When Si on Ga's site next to a vacancy of Ga in β-Ga2O3 (C2/m) (charge -1, spin 1/2, on the Ga site with 4 O at a mean 1.84 Å and the Ga site with 4 O at a mean 1.84 Å, about Cs symmetry, nucleus: Ga with 4 O at 1.83 to 1.87 Å, 4.14 Å from the atom with the most spin, mean of 2 alike) is calculated with PBEsol on HSE06 geometries (remark: this charge is never the stable one; the sign means little, as η is near 1), the nuclear quadrupole coupling constant (NQCC) of gallium-69 is 15.5 MHz.
We ran r²SCAN on HSE06 geometries on interstitial Fe in wurtzite GaN (P63mc) (charge +2, spin 2, about Cs symmetry, nucleus: Ga with 4 N at 1.89 to 2.06 Å and 1 Fe at 2.52 Å, 2.52 Å from the atom with the most spin, mean of 2 alike) (remark: the sign means little, as η is near 1) and found that its nuclear quadrupole coupling constant (NQCC) of gallium-69 is 33.7 MHz.